{"formula": "tetragonal strontium sulfate", "sg": "I4₁/amd, no. 141", "xc": "DFT-HSE06", "computed band gap [eV]": 7.59}